When wolframite-type ScTaO4 (-2% uniaxial deformation along [100]) is calculated with PBEsol, the lowest optical phonon frequency at Γ (imaginary shown as negative) is 113.0 1/cm, the one-third of the trace of the high-frequency dielectric tensor is 5.109 and the long-wavelength index of refraction (isotropic average) is 2.260.
We ran PBEsol on tetragonal LaRhAu2 (I4/mmm) and found that its lowest optical phonon frequency at Γ (imaginary shown as negative) is 70.31 1/cm.
We ran PET-MAD-S 1.6 (machine-learned potential) on K2LaAgI6 (P-3m1) and found that its lowest optical phonon frequency at Γ (imaginary shown as negative) is -33.34 1/cm.
We ran PBEsol on tetragonal Ti2MoSb (P4/mmm) and found that its lowest optical phonon frequency at Γ (imaginary shown as negative) is 133.4 1/cm, its phonon resistivity ρ_ph perpendicular to c at T = 300 K is 40.77 uOhm cm, its c-axis ρ_e-ph at 300 K is 27.69 uOhm cm, its electron-phonon mass enhancement parameter λ is 0.512 and its mean free path of electrons at 300 K is 3.517 nm.
We ran optPBE-vdW on Cs3RbS2 (P-4m2) and found that its lowest optical phonon frequency at Γ (imaginary shown as negative) is 38.71 1/cm.
When L21 MnCo2Al (+2.4% equibiaxial strain in (111), other strain components zero) is calculated with PBEsol, the lowest optical phonon frequency at Γ (imaginary shown as negative) is 218.4 1/cm.
When tetragonal Zr2MoAg (P4/mmm) is calculated with HSE06, the lowest optical phonon frequency at Γ (imaginary shown as negative) is 71.00 1/cm.
We ran SOGGA on rhombohedral RaPdBr6 (R-3m) and found that its lowest optical phonon frequency at Γ (imaginary shown as negative) is -30.94 1/cm.
We ran LDA on orthorhombic Zn2CdTe3 (Cmc21) and found that its lowest optical phonon frequency at Γ (imaginary shown as negative) is 31.81 1/cm.
When orthorhombic Ca2SiO4 (Pbam) is calculated with PBEsol (remark: doubtful: two programs disagree under PBEsol), the lowest optical phonon frequency at Γ (imaginary shown as negative) is -153.4 1/cm.
When Cd2Zn4SeS5 (P1) (+1% uniaxial strain along [001]) is calculated with r2SCAN, the lowest optical phonon frequency at Γ (imaginary shown as negative) is 51.66 1/cm, the one-third of the trace of the high-frequency dielectric tensor is 5.644 and the long-wavelength index of refraction (isotropic average) is 2.376.
When monoclinic Mg2V2O7 (C2/m) (-1.5% (100) biaxial strain) is calculated with PBEsol, the lowest optical phonon frequency at Γ (imaginary shown as negative) is 45.58 1/cm, the one-third of the trace of the high-frequency dielectric tensor is 4.391 and the long-wavelength index of refraction (isotropic average) is 2.095.
We ran r2SCAN on rhombohedral Ba2SrMn2O8 (R-3m) (+0.75% (0001) biaxial strain) and found that its lowest optical phonon frequency at Γ (imaginary shown as negative) is -54.62 1/cm.
When tetragonal Ca2HfS4 (I4/mmm) is calculated with AM05, the lowest optical phonon frequency at Γ (imaginary shown as negative) is -113.1 1/cm.
When Sr2ZnO2Br2 (C2/m) (on the lattice of Sr2ZnO2I2) is calculated with PBEsol, the lowest optical phonon frequency at Γ (imaginary shown as negative) is 20.73 1/cm, the one-third of the trace of the high-frequency dielectric tensor is 3.651 and the long-wavelength index of refraction (isotropic average) is 1.911.
When monoclinic AsSeCl (P21/m) is calculated with rVV10, the lowest optical phonon frequency at Γ (imaginary shown as negative) is 64.35 1/cm.
When Mg3ZnSeTe3 (Cm) (+1.5% biaxial strain in the (100) plane, other dimensions held) is calculated with r2SCAN, the lowest optical phonon frequency at Γ (imaginary shown as negative) is 44.87 1/cm.
We ran PBEsol on monoclinic Ga3AlPSb3 (Cm) (+2% equibiaxial strain in (010), other strain components zero) and found that its lowest optical phonon frequency at Γ (imaginary shown as negative) is 48.79 1/cm.
When orthorhombic Co2RhAl3 (Cmmm) is calculated with PET-OMat-S (machine-learned potential), the lowest optical phonon frequency at Γ (imaginary shown as negative) is 140.8 1/cm.
We ran MACE-MPA-0 (machine-learned potential) on trigonal LaPtBiO6 (P312) and found that its lowest optical phonon frequency at Γ (imaginary shown as negative) is 89.22 1/cm.
We ran MACE-MPA-0 (machine-learned potential) on orthorhombic TaMoCo2 (Pmmm) and found that its lowest optical phonon frequency at Γ (imaginary shown as negative) is 60.45 1/cm.
We ran PBEsol on Mg2Ti3Ag (P4/mmm) (remark: doubtful: it relaxed to a cell whose proportions differ from the given one's by over 8%) and found that its lowest optical phonon frequency at Γ (imaginary shown as negative) is 109.5 1/cm.
We ran PBEsol on monoclinic Pb2Mn2S3Te (Pm) (remark: not the ground state) and found that its lowest optical phonon frequency at Γ (imaginary shown as negative) is 26.39 1/cm.
We ran SevenNet-0 (machine-learned potential) on rhombohedral CaLu2SnO6 (R3) and found that its lowest optical phonon frequency at Γ (imaginary shown as negative) is 111.7 1/cm.